Calculated properties

## Ba2Cu3O4Cl2 in I4/mmm
DFT-PBEsol results
energy of formation: -1.6 eV per atom

## AlB2-type MgB2 in P6/mmm
r2SCAN+D3 results
longitudinal speed of sound: 11.1 km/s
transverse speed of sound: 7.01 km/s
Debye temperature: 1061 K
experiment: Debye temperature = 965 K (polycrystal, calorimetric)